First-principles data

Formula & Space group & Case & Functional & Remark & Result & observed \\
\hline
gadolinium aluminum garnet (Gd3Al5O12) & Ia-3d & - & r2SCAN+rVV10 & - & cell volume per atom 11.0 Å^3/atom & - \\
Cs2 Ge2 O7 Si1 & Cc & - & r2SCAN+rVV10 & - & modulus of rigidity (G) 25 GPa; E-modulus 66 GPa & - \\
La1 Ru1 Si2 & Cmcm & - & r²SCAN & - & modulus of rigidity (G) 71 GPa; E-modulus 177 GPa & - \\
Bi1 H2 In1 O4 & Cm & - & the RPA on parting layers (on PBEsol's orbitals, with r2SCAN+rVV10's spacing and relaxation) & - & RPA exfoliation energy 47.6 meV Å⁻² & - \\
La1 O7 Sr2 V2 & I4/mmm & - & r²SCAN & - & largest site-resolved magnetic moment 1.10 Bohr magnetons; saturation magnetisation μ_0M_s 0.00 T; magnitude of the spin polarization at the Fermi level 0.00 %; lowest energy among non-FM spin configurations, referenced to FM -19 meV per magnetic atom & - \\
Cu1 Sb2 Zr1 & Pmmn & - & r²SCAN & - & bulk modulus 94 GPa & - \\
(102)-oriented Ru2 Sb1 Ti1 surface & I4/mmm & - & r²SCAN & - & γ_surf 1.69 J m⁻² & - \\
Ca1 Ga2 Ni2 Sm1 & P4mm & - & r²SCAN & 4f moments left out & magnetization M 0.00 μB per atom & - \\
pyrochlore Pb2Re2O7 & - & - & r²SCAN & - & theoretical E_gap 0.00 eV & - \\
Bi16 Ge2 O49 Si10 & P1 & - & HSE06 & - & theoretical E_gap 5.01 eV & - \\
Bi1 In2 S6 Sb1 & Pmn2_1 & - & r2SCAN+rVV10 & - & magnetization M 0.00 μB per atom & - \\
tetragonal barium peroxide & - & - & an estimate of Ce³⁺'s light (r2SCAN+U ΔSCF and a learned potential's force constants) & - & estimated Stokes shift of the Ce³⁺ emission 0.26 eV; predicted full width at half maximum of each of the two Ce³⁺ emission sub-bands at 300 K 211 meV & - \\
Ni5 Pd4 & I4/mmm & neutral missing Ni atom & r²SCAN & - & vacancy-induced change in total magnetic moment -0.83 Bohr magnetons & - \\
strontium nickelate (SrNiO3) & Pnma & - & r2SCAN, with faces that a learned potential relaxed and DFT didn't & - & E_f (5 nm NP, from slabs relaxed by MLIP, not DFT) -1.840 eV atom⁻¹ & - \\
Zn2Ge5N8 & P-42m & - & HSE06 & - & theoretical smallest valence-to-conduction band separation at the same k-point 2.88 eV; theoretical band gap including spin-orbit coupling 2.88 eV; density 5.82 g cm⁻³; energy relative to competing phases 108 meV atom⁻¹ & - \\
Mo3IrPtB3 & R3m & - & r²SCAN & - & magnetization M 0.00 μB per atom & - \\
Mg & Fd-3m & - & PBEsol & - & modulus of rigidity (G) 20 GPa; E-modulus 50 GPa & Mg (P63/mmc): shear modulus = 17 GPa (298 K, annealed); Mg (hexagonal, P63/mmc): Young's modulus = 45 GPa \\
NiPb & P4/nmm & - & r²SCAN & - & cell volume per atom 21.0 Å^3/atom & - \\
C1 Hf1 N1 Ti1 & P4/nmm & - & r²SCAN & - & ΔE_f -1.45 eV atom⁻¹ & - \\
Ba3 S5 Sn1 & I4/mcm & - & r²SCAN & - & modulus of rigidity (G) 23 GPa; E-modulus 57 GPa & - \\
strontium hafnium selenide (SrHfSe3) & Pnma & - & the study of doping limits (r2SCAN, against HSE06's band edges) & - & p-type pinning level E_pin − E_VBM -0.73 eV; CBM energy minus n-type Fermi-level pinning energy -0.64 eV & - \\
Ge24 K2 Li4 P24 Sr1 & P4/m & - & r²SCAN & - & bulk modulus 28 GPa & - \\
ordered SiSe0.5S1.5 & C2 & - & r²SCAN & - & bulk modulus 17 GPa & - \\
(0001)-oriented C6 Ge2 W2 Zr5 surface & P6_3/mmc & - & r²SCAN & - & γ_surf 1.25 J m⁻² & - \\
(201)-oriented Ge2 Na1 O5 Rb1 surface & Pna2_1 & - & r²SCAN & - & γ_surf 0.50 J m⁻² & - \\
In3 La3 Pt2 Ru1 & Pnma & - & r²SCAN & - & magnetization M 0.00 μB per atom & - \\
(0001)-oriented Ca1 Sn1 Te2 surface & P-3m1 & a different cut & r2SCAN+rVV10 & - & γ_surf 0.42 J m⁻² & - \\
copper niobate (CuNb2O6) & Immm & - & r2SCAN+U & - & density 5.38 g cm⁻³ & CuNb2O6 (phase not stated): density = 5.6 g/cm³ \\
SrCdS2 & R-3m & - & r2SCAN+rVV10 & - & shallow-donor binding energy in the hydrogenic effective-mass approximation 13.9 meV; hydrogenic donor radius 31.9 Å; ε_static (point-charge screening) 16.1 & - \\
BaNi2P4 & Fddd & - & r²SCAN & - & modulus of rigidity (G) 60 GPa; E-modulus 151 GPa & - \\
Al1 As1 Ge1 O8 Ti1 & P3_1 & - & HSE06 & - & magnetization M 0.00 μB per atom & - \\
NiGe2 & Pnnm & - & r²SCAN & - & magnetization M 0.00 μB per atom & - \\